Simulation summary

Task: estimate the r²SCAN result for RbCr5Te6Se2 (space group C2/m).
Answer: formation energy from the elements -0.68 eV atom⁻¹

Q: What does r2SCAN+rVV10 give for F₂Mn (space group Pbcn, No. 60)?
A: The formation energy from the elements is -2.91 eV atom⁻¹.
When F2Mn (P42/mnm) is measured, the formation enthalpy is -189 kcal/mol (single crystal, 298 K).

Q: What does GGA-PBE give for Au₂CaY (space group Fm-3m, No. 225)?
A: The formation energy from the elements is -0.83 eV atom⁻¹.

Task: estimate the HSE result for Ba₅F₄N₂ (space group P3m1, No. 156).
Answer: formation energy from the elements -2.34 eV atom⁻¹